formula, space group, functional, remark, top zone-centre optical mode [1/cm]
scandium bismuth aluminum oxide ScBi2AlO6, "R3, rhombohedral", GGA-PBE, without LO-TO splitting, 575